First-principles data

With PBEsol on HSE06 geometries, we obtain for a substitutional Mg impurity at the Al site paired with a substitutional Hf impurity at the Al site in θ-aluminium oxide (C2/m, monoclinic) (charge -1, spin 1/2, on the Al site with 6 O at a mean 1.93 Å and the Al site with 6 O at a mean 1.93 Å, about C1 symmetry, nucleus: Al with 4 O at 1.75 to 1.80 Å, 3.01 Å from the atom with the most spin) a ²⁷Al nuclear quadrupole coupling constant (NQCC) of -5.46 MHz and a spin density integrated over the atom's Voronoi cell of 0.091 electrons.